Computed values

H atom adsorbed on Rh(211) precovered with 1.7 methylcyclopentadienyl (MeCp) groups per nm², 1.78 nm² of surface per periodic cell; optB88-vdW//rev-vdW-DF2 (remark: the same calculation in rev-vdW-DF2 missed its lab check on clean surfaces; the layer has a lower arrangement that the search missed; the clean surface's cell may differ in width); adsorption energy penalty vs. the clean surface (positive = weaker binding): -0.05 eV
H2 adsorbed on Mo(110) precovered with 2.3 acac per nm², 1.75 nm² cell, acac: acetylacetonate; rev-vdW-DF2 (remark: this method missed its lab check on clean surfaces; it may split as it lands; the layer has a lower arrangement that the search missed; the clean surface's cell may differ in width); adsorption energy penalty vs. the clean surface (positive = weaker binding): 0.00 eV
CH₃CHOH adsorbed at Ru(0001) with 1.9 nm⁻² of pre-adsorbed chd, 1.59 nm² cell, chd: 1,3-cyclohexadiene; optB88-vdW//rev-vdW-DF2 (remark: the same calculation in rev-vdW-DF2 missed its lab check on clean surfaces; the clean surface's cell may differ in width); adsorption energy penalty vs. the clean surface (positive = weaker binding): -0.01 eV